Relaxed structures from a DFT study of interstitial Ag at the 90° Shockley partial in Ge (Fd-3m)

They can include metastable forms and reference structures, such as a clean host or a free molecule. Learned potentials proposed many of the starting structures, and made any amorphous part.

The defect in the dipole's cell (AgGe576, charge -1), relaxed in r2SCAN:
577
Lattice="19.6782 -19.7375 0.0104 21.9969 19.7375 -0.0297 0 0 16.0607" pbc="T T T"
Ge 20.513 -16.858 0.015
Ge 22.793 -16.018 0.014
Ge 15.743 -13.574 0.011
Ge 22.703 -13.56 0.01
Ge 18.057 -12.748 0.013
Ge 24.981 -12.691 0.007
Ge 11.038 -10.26 0.015
Ge 18.016 -10.286 0.009
Ge 24.955 -10.248 0.004
Ge 20.333 -9.474 0.008
Ge 20.345 -7.022 0.009
Ge 27.275 -6.985 -0.005
Ge 15.738 -6.154 0.002
Ge 22.657 -6.213 0.006
Ge 29.583 -6.181 0.014
Ge 8.615 -6.146 0.009
Ge 22.727 -3.775 0.008
Ge 15.832 -3.687 0.003
Ge 29.621 -3.736 0.025
Ge 25.017 -2.955 0.005
Ge 3.834 -2.88 0.02
Ge 18.2 -2.882 0.003
Ge 25.18 -0.557 -0.012
Ge 18.501 -0.429 0.008
Ge 1.139 0.413 0.031
Ge 20.831 0.404 -0.01
Ge 35.538 2.814 -0.002
Ge 7.678 2.917 -0.004
Ge 21.152 2.855 0.002
Ge 14.358 3.017 0.017
Ge 23.504 3.685 0.002
Ge 37.837 3.698 -0.007
Ge 16.662 3.759 0.004
Ge 23.619 6.148 -0.001
Ge 16.726 6.196 0.006
Ge 30.717 6.178 0.02
Ge 19.033 6.998 -0.001
Ge 25.961 6.965 -0.003
Ge 33.05 6.991 -0.011
Ge 19.054 9.446 0.001
Ge 25.989 9.435 -0.004
Ge 12.164 9.459 -0.014
Ge 14.465 10.255 0.023
Ge 21.358 10.274 -0.008
Ge 28.321 10.256 0.008
Ge 21.321 12.732 -0.01
Ge 28.293 12.734 -0.005
Ge 16.73 13.5 -0.017
Ge 23.625 13.559 -0.012
Ge 23.53 16.02 -0.014
Ge 18.905 16.832 -0.016
Ge 31.934 -2.966 0.148
Ge 3.503 -0.416 0.082
Ge 7.952 0.448 0.072
Ge 30.695 3.704 0.05
Ge 14.439 12.687 0.057
Ge 13.914 0.64 0.274
Ge 32.533 -0.624 0.679
Ge 11.599 0.651 1.307
Ge 34.836 -0.641 1.727
Ge 11.044 3.004 1.843
Ge 12.199 -6.083 1.944
Ge 12.231 -3.578 1.876
Ge 28.877 -0.444 1.907
Ge 8.722 7.071 1.938
Ge 17.058 -16.858 2.021
Ge 19.35 -16.018 2.024
Ge 19.243 -13.561 2.018
Ge 26.131 -13.525 1.999
Ge 14.521 -12.793 2.019
Ge 21.545 -12.735 2.016
Ge 14.51 -10.297 2.011
Ge 21.507 -10.278 2.012
Ge 28.383 -10.244 1.982
Ge 16.845 -9.467 2.021
Ge 30.696 -9.489 2.001
Ge 9.845 -9.436 2.026
Ge 23.81 -9.441 2.014
Ge 30.688 -7.069 2.007
Ge 16.871 -6.988 2.025
Ge 23.833 -6.991 2.009
Ge 9.846 -6.927 2.013
Ge 19.211 -6.18 2.021
Ge 26.145 -6.164 2.003
Ge 5.038 -3.691 2.034
Ge 19.306 -3.714 2.029
Ge 26.222 -3.711 1.991
Ge 35.239 -3.03 2.011
Ge 21.645 -2.89 2.019
Ge 28.543 -2.898 2.028
Ge 7.358 -2.828 2.043
Ge 14.674 -2.82 1.989
Ge 21.852 -0.428 2.044
Ge 17.478 0.417 2.042
Ge 24.181 0.374 1.978
Ge 39.384 0.416 1.987
Ge 24.655 2.816 1.987
Ge 4.271 2.885 2.015
Ge 17.719 2.873 2.017
Ge 34.195 3.541 1.998
Ge 27.074 3.614 1.961
Ge 20.043 3.694 2.011
Ge 6.515 3.77 1.98
Ge 13.274 3.897 1.998
Ge 27.138 6.105 1.987
Ge 34.181 6.063 1.99
Ge 20.153 6.152 2.006
Ge 13.304 6.303 2.011
Ge 29.5 6.929 2.038
Ge 15.615 7.031 2.014
Ge 22.474 6.983 2.003
Ge 22.506 9.446 2.003
Ge 29.51 9.429 2.02
Ge 15.617 9.458 2.025
Ge 17.911 10.274 2.008
Ge 24.827 10.273 2
Ge 17.873 12.717 2.006
Ge 24.8 12.74 1.999
Ge 20.16 13.55 1.999
Ge 27.12 13.577 2.002
Ge 20.06 16.001 1.991
Ge 22.338 16.842 1.992
Ge 22.029 19.306 2.002
Ge 32.975 -6.272 2.1
Ge 15.166 -0.388 2.084
Ge 4.676 0.433 2.088
Ge 31.748 2.766 2.113
Ge 32.963 -3.846 2.159
Ge 7.089 -0.357 2.197
Ge 31.169 0.343 2.48
Ge 11.736 -0.357 3.609
Ge 35.782 0.351 3.826
Ge 11.129 -2.766 3.911
Ge 38.191 -0.44 3.937
Ge 27.683 0.375 3.874
Ge 9.889 3.857 3.863
Ge 9.878 6.28 3.922
Ge 20.522 -16.854 4.031
Ge 22.799 -16.011 4.032
Ge 15.739 -13.586 4.021
Ge 22.698 -13.561 4.024
Ge 18.058 -12.753 4.024
Ge 24.985 -12.728 4.018
Ge 11.012 -10.307 4.028
Ge 18.028 -10.286 4.022
Ge 24.944 -10.285 4.016
Ge 20.349 -9.463 4.021
Ge 27.236 -9.464 3.999
Ge 13.339 -9.433 4.009
Ge 20.379 -7.001 4.02
Ge 27.236 -7.037 4.008
Ge 13.35 -6.928 3.987
Ge 29.546 -6.304 4.012
Ge 22.699 -6.169 4.017
Ge 8.684 -6.057 4.032
Ge 15.709 -6.136 4.03
Ge 29.562 -3.899 4.014
Ge 36.346 -3.782 4.046
Ge 15.777 -3.655 4.04
Ge 22.798 -3.713 4.012
Ge 8.671 -3.536 4.024
Ge 3.804 -2.891 4.03
Ge 18.165 -2.872 4.038
Ge 25.123 -2.887 4.004
Ge 3.483 -0.426 4.036
Ge 25.346 -0.43 3.958
Ge 1.159 0.421 4.011
Ge 28.179 2.805 4.021
Ge 35.504 2.823 3.978
Ge 14.294 2.906 3.983
Ge 21.161 2.861 4.019
Ge 7.625 3.017 4.015
Ge 16.608 3.706 4.019
Ge 23.522 3.681 3.995
Ge 37.824 3.682 3.991
Ge 16.704 6.159 4.019
Ge 23.629 6.151 4.004
Ge 33.008 6.921 4.009
Ge 19.016 6.975 4.012
Ge 25.977 6.967 3.992
Ge 12.165 7.075 4.014
Ge 19.043 9.427 4.01
Ge 26.007 9.45 4.001
Ge 12.157 9.493 4.02
Ge 14.472 10.245 4.038
Ge 21.347 10.262 4.011
Ge 28.343 10.296 4.015
Ge 21.312 12.72 4.007
Ge 28.34 12.791 4.007
Ge 16.727 13.515 4.025
Ge 23.614 13.548 4.004
Ge 23.509 16.005 3.998
Ge 18.911 16.843 3.998
Ge 18.445 -0.415 4.112
Ge 14.028 0.444 4.064
Ge 20.796 0.412 4.073
Ge 30.627 3.569 4.145
Ge 30.655 6.076 4.078
Ge 14.454 12.666 4.072
Ge 31.796 -3.006 4.183
Ge 8.053 0.628 4.301
Ge 31.27 -0.655 4.769
Ge 10.36 0.642 5.345
Ge 28.917 -0.635 5.722
Ge 34.91 -0.456 5.948
Ge 39.364 0.406 5.942
Ge 10.924 2.983 5.872
Ge 17.031 -16.868 6.033
Ge 19.332 -16.031 6.037
Ge 19.234 -13.57 6.035
Ge 26.13 -13.51 6.04
Ge 14.561 -12.746 6.028
Ge 21.537 -12.743 6.034
Ge 14.532 -10.267 6.014
Ge 21.5 -10.286 6.032
Ge 28.39 -10.256 6.001
Ge 16.865 -9.45 6.026
Ge 23.803 -9.457 6.024
Ge 30.689 -9.459 6.037
Ge 9.84 -9.449 6.037
Ge 16.893 -6.981 6.023
Ge 23.822 -7.009 6.026
Ge 30.683 -7.038 6.044
Ge 9.844 -6.943 6.035
Ge 19.235 -6.17 6.026
Ge 26.127 -6.2 6.018
Ge 12.19 -6.095 6.011
Ge 26.186 -3.763 6.019
Ge 5.018 -3.713 6.028
Ge 19.34 -3.709 6.026
Ge 12.215 -3.592 5.987
Ge 28.491 -3.015 6.001
Ge 21.689 -2.878 6.023
Ge 35.176 -2.927 6.025
Ge 7.318 -2.825 6.019
Ge 21.984 -0.425 6.03
Ge 24.332 0.41 6.005
Ge 4.278 2.898 6.028
Ge 17.702 2.868 6.032
Ge 24.642 2.864 6.018
Ge 13.234 3.745 5.998
Ge 20.038 3.692 6.023
Ge 27.018 3.674 6.008
Ge 34.325 3.657 6.024
Ge 6.526 3.793 6.043
Ge 27.117 6.145 6.014
Ge 34.239 6.135 6.013
Ge 13.271 6.19 6.006
Ge 20.148 6.153 6.021
Ge 8.738 7.05 5.957
Ge 15.58 6.986 6.026
Ge 22.476 6.972 6.014
Ge 29.471 6.957 6.05
Ge 15.6 9.424 6.041
Ge 22.505 9.435 6.015
Ge 29.501 9.446 6.028
Ge 17.903 10.24 6.019
Ge 24.827 10.257 6.011
Ge 17.877 12.681 6.016
Ge 24.794 12.725 6.008
Ge 20.156 13.549 6.013
Ge 27.11 13.559 6.012
Ge 20.068 16.008 6.009
Ge 22.347 16.847 6.007
Ge 22.05 19.315 5.982
Ge 32.985 -6.272 6.087
Ge 32.958 -3.851 6.135
Ge 14.623 -2.818 6.072
Ge 6.806 -0.387 6.127
Ge 4.507 0.431 6.066
Ge 17.286 0.427 6.114
Ge 32.003 2.79 6.142
Ge 14.868 -0.348 6.212
Ge 32.641 0.38 6.462
Ge 10.225 -0.391 7.62
Ge 27.948 0.34 7.837
Ge 10.847 -2.804 7.916
Ge 36.054 0.371 7.926
Ge 9.892 3.845 7.912
Ge 20.517 -16.857 8.044
Ge 22.796 -16.018 8.044
Ge 15.744 -13.569 8.042
Ge 22.705 -13.56 8.04
Ge 18.062 -12.739 8.044
Ge 24.982 -12.691 8.038
Ge 11.012 -10.303 8.046
Ge 18.028 -10.272 8.04
Ge 24.955 -10.249 8.035
Ge 13.349 -9.459 8.024
Ge 20.35 -9.451 8.039
Ge 27.256 -9.428 8.01
Ge 13.378 -6.97 8.001
Ge 20.379 -6.988 8.04
Ge 27.275 -6.988 8.027
Ge 15.733 -6.163 8.033
Ge 22.704 -6.163 8.036
Ge 29.583 -6.183 8.046
Ge 8.613 -6.148 8.039
Ge 36.332 -3.801 8.007
Ge 8.527 -3.671 8.028
Ge 15.831 -3.693 8.033
Ge 22.808 -3.701 8.037
Ge 18.205 -2.882 8.034
Ge 25.142 -2.878 8.029
Ge 18.52 -0.429 8.04
Ge 25.517 -0.433 7.966
Ge 38.358 -0.44 7.986
Ge 20.864 0.408 8.022
Ge 28.213 2.808 7.981
Ge 35.537 2.811 8.032
Ge 7.677 2.917 8.025
Ge 21.158 2.861 8.032
Ge 14.354 3.018 8.047
Ge 23.509 3.689 8.031
Ge 37.838 3.701 8.025
Ge 16.658 3.764 8.035
Ge 30.656 6.084 8.043
Ge 16.724 6.2 8.037
Ge 23.617 6.152 8.029
Ge 9.869 6.266 7.966
Ge 33.006 6.928 8.019
Ge 12.168 7.038 8.009
Ge 19.032 7.001 8.029
Ge 25.96 6.965 8.026
Ge 19.053 9.447 8.031
Ge 25.987 9.435 8.025
Ge 12.163 9.459 8.017
Ge 14.467 10.246 8.05
Ge 21.358 10.272 8.023
Ge 28.32 10.254 8.039
Ge 21.322 12.731 8.02
Ge 28.292 12.733 8.025
Ge 16.728 13.501 8.013
Ge 23.625 13.559 8.017
Ge 23.53 16.02 8.016
Ge 18.904 16.829 8.012
Ge 29.616 -3.735 8.055
Ge 3.834 -2.878 8.05
Ge 3.505 -0.415 8.111
Ge 1.142 0.413 8.06
Ge 7.949 0.448 8.101
Ge 30.629 3.581 8.069
Ge 14.442 12.675 8.08
Ge 31.935 -2.987 8.178
Ge 13.896 0.644 8.303
Ge 32.515 -0.648 8.713
Ge 11.587 0.654 9.339
Ge 34.815 -0.64 9.763
Ge 12.229 -3.581 9.903
Ge 11.04 3.007 9.875
Ge 17.064 -16.857 10.048
Ge 19.246 -13.558 10.047
Ge 26.132 -13.526 10.03
Ge 14.513 -12.799 10.048
Ge 21.547 -12.731 10.045
Ge 14.508 -10.302 10.04
Ge 21.512 -10.274 10.042
Ge 28.382 -10.244 10.015
Ge 16.846 -9.466 10.05
Ge 30.695 -9.489 10.033
Ge 23.814 -9.436 10.044
Ge 30.686 -7.069 10.041
Ge 23.841 -6.984 10.043
Ge 9.844 -6.932 10.041
Ge 19.223 -6.172 10.049
Ge 26.152 -6.163 10.037
Ge 12.196 -6.087 9.972
Ge 26.244 -3.709 10.042
Ge 35.236 -3.031 10.038
Ge 21.678 -2.878 10.045
Ge 14.669 -2.821 10.014
Ge 21.967 -0.423 10.03
Ge 28.808 -0.438 9.985
Ge 24.355 0.396 9.995
Ge 39.391 0.417 10.011
Ge 4.272 2.885 10.045
Ge 17.718 2.876 10.044
Ge 24.665 2.85 10.03
Ge 34.184 3.524 10.028
Ge 27.061 3.639 10.018
Ge 20.044 3.698 10.04
Ge 6.515 3.77 10.011
Ge 13.271 3.898 10.029
Ge 34.169 6.047 10.023
Ge 27.135 6.121 10.025
Ge 20.152 6.155 10.036
Ge 13.303 6.303 10.041
Ge 15.614 7.032 10.046
Ge 22.475 6.981 10.037
Ge 8.722 7.072 9.969
Ge 22.506 9.445 10.034
Ge 29.511 9.419 10.045
Ge 17.911 10.273 10.037
Ge 24.826 10.274 10.03
Ge 17.873 12.716 10.034
Ge 24.799 12.741 10.028
Ge 20.16 13.548 10.029
Ge 27.118 13.578 10.031
Ge 20.061 15.999 10.019
Ge 22.339 16.842 10.02
Ge 22.034 19.306 10.029
Ge 19.354 -16.016 10.052
Ge 9.842 -9.442 10.055
Ge 16.878 -6.986 10.052
Ge 32.982 -6.298 10.123
Ge 5.037 -3.691 10.063
Ge 19.327 -3.704 10.053
Ge 28.559 -2.902 10.077
Ge 7.357 -2.828 10.074
Ge 15.156 -0.388 10.101
Ge 4.678 0.434 10.118
Ge 17.464 0.421 10.055
Ge 31.72 2.761 10.143
Ge 29.499 6.913 10.07
Ge 15.617 9.459 10.056
Ge 32.974 -3.881 10.175
Ge 7.089 -0.356 10.228
Ge 31.122 0.351 10.413
Ge 11.734 -0.357 11.637
Ge 11.128 -2.766 11.939
Ge 35.799 0.35 11.852
Ge 9.888 3.858 11.896
Ge 15.741 -13.586 12.048
Ge 24.986 -12.726 12.048
Ge 24.946 -10.282 12.047
Ge 20.35 -9.461 12.05
Ge 27.237 -9.458 12.031
Ge 13.339 -9.432 12.038
Ge 27.238 -7.03 12.046
Ge 13.35 -6.928 12.014
Ge 29.548 -6.293 12.046
Ge 22.701 -6.167 12.05
Ge 25.129 -2.884 12.048
Ge 38.203 -0.441 11.96
Ge 1.161 0.422 12.039
Ge 20.809 0.41 12.039
Ge 27.689 0.384 11.987
Ge 35.511 2.82 12.004
Ge 14.294 2.906 12.011
Ge 21.164 2.86 12.044
Ge 7.625 3.017 12.046
Ge 16.608 3.707 12.048
Ge 23.525 3.677 12.046
Ge 37.828 3.682 12.014
Ge 23.631 6.149 12.04
Ge 9.877 6.281 11.954
Ge 33.008 6.921 12.042
Ge 19.016 6.975 12.043
Ge 25.976 6.975 12.031
Ge 12.165 7.074 12.045
Ge 19.043 9.427 12.041
Ge 26.006 9.455 12.031
Ge 21.347 10.262 12.042
Ge 28.344 10.295 12.04
Ge 21.312 12.72 12.038
Ge 28.34 12.791 12.033
Ge 23.614 13.547 12.034
Ge 23.509 16.005 12.029
Ge 18.913 16.842 12.026
Ge 20.524 -16.853 12.06
Ge 22.801 -16.01 12.062
Ge 22.699 -13.56 12.054
Ge 18.059 -12.752 12.052
Ge 11.012 -10.307 12.057
Ge 18.03 -10.285 12.051
Ge 20.381 -7 12.05
Ge 8.684 -6.057 12.059
Ge 15.71 -6.135 12.055
Ge 29.575 -3.883 12.072
Ge 36.35 -3.785 12.07
Ge 15.778 -3.653 12.061
Ge 22.802 -3.71 12.05
Ge 8.671 -3.536 12.053
Ge 3.804 -2.891 12.061
Ge 18.167 -2.87 12.055
Ge 3.485 -0.426 12.066
Ge 18.453 -0.414 12.1
Ge 25.358 -0.428 12.058
Ge 14.028 0.444 12.089
Ge 28.172 2.816 12.066
Ge 30.655 6.074 12.115
Ge 16.704 6.16 12.05
Ge 12.158 9.493 12.052
Ge 14.473 10.244 12.072
Ge 14.455 12.665 12.106
Ge 16.729 13.513 12.052
Ge 31.831 -3.029 12.185
Ge 30.622 3.569 12.187
Ge 8.053 0.628 12.332
Ge 31.297 -0.68 12.672
Ge 10.361 0.641 13.375
Ge 29.032 -0.608 13.75
Ge 10.925 2.983 13.902
Ge 14.535 -10.263 14.043
Ge 28.391 -10.254 14.032
Ge 12.194 -6.091 14.039
Ge 19.323 -3.715 14.049
Ge 12.218 -3.589 14.014
Ge 7.32 -2.825 14.05
Ge 34.938 -0.467 13.967
Ge 21.901 -0.43 14.025
Ge 39.369 0.406 13.97
Ge 13.235 3.742 14.028
Ge 34.338 3.667 14.044
Ge 27.119 6.147 14.048
Ge 34.249 6.147 14.043
Ge 13.272 6.188 14.037
Ge 22.476 6.972 14.047
Ge 8.738 7.051 13.988
Ge 22.505 9.436 14.046
Ge 17.904 10.239 14.05
Ge 24.827 10.259 14.043
Ge 17.877 12.681 14.046
Ge 24.794 12.726 14.039
Ge 20.156 13.55 14.043
Ge 27.111 13.557 14.041
Ge 20.067 16.009 14.04
Ge 22.347 16.847 14.038
Ge 22.053 19.315 14.011
Ge 17.03 -16.868 14.061
Ge 19.331 -16.031 14.065
Ge 19.234 -13.57 14.064
Ge 26.13 -13.509 14.07
Ge 14.568 -12.742 14.056
Ge 21.537 -12.743 14.063
Ge 21.5 -10.286 14.061
Ge 16.865 -9.451 14.055
Ge 23.804 -9.453 14.053
Ge 30.691 -9.457 14.067
Ge 9.844 -9.442 14.066
Ge 16.887 -6.982 14.051
Ge 23.822 -7.005 14.06
Ge 30.685 -7.036 14.074
Ge 9.846 -6.938 14.062
Ge 32.986 -6.263 14.119
Ge 19.225 -6.176 14.053
Ge 26.13 -6.18 14.053
Ge 5.019 -3.714 14.058
Ge 26.185 -3.738 14.074
Ge 28.499 -2.968 14.054
Ge 21.662 -2.887 14.051
Ge 35.19 -2.933 14.053
Ge 14.628 -2.817 14.097
Ge 4.506 0.43 14.098
Ge 17.301 0.424 14.125
Ge 24.213 0.382 14.053
Ge 24.637 2.83 14.067
Ge 4.277 2.898 14.059
Ge 17.704 2.867 14.058
Ge 20.039 3.687 14.051
Ge 27.018 3.673 14.058
Ge 6.525 3.793 14.075
Ge 20.149 6.149 14.05
Ge 15.58 6.986 14.059
Ge 29.478 6.968 14.087
Ge 15.6 9.426 14.076
Ge 29.501 9.452 14.055
Ge 32.966 -3.841 14.167
Ge 6.807 -0.387 14.159
Ge 14.879 -0.348 14.231
Ge 32.018 2.807 14.179
Ge 32.665 0.375 14.428
Ge 10.229 -0.391 15.652
Ge 29.832 0.725 15.768
Ge 10.851 -2.804 15.947
Ge 36.063 0.376 15.949
Ge 9.893 3.844 15.943
Ge 27.256 -9.426 16.039
Ge 13.388 -6.952 16.031
Ge 36.335 -3.804 16.04
Ge 38.363 -0.436 16.015
Ag 27.38 0.379 15.996
Ge 28.329 2.885 15.99
Ge 9.87 6.265 15.996
Ge 12.17 7.038 16.039
Ge 13.367 -9.433 16.054
Ge 8.53 -3.67 16.059
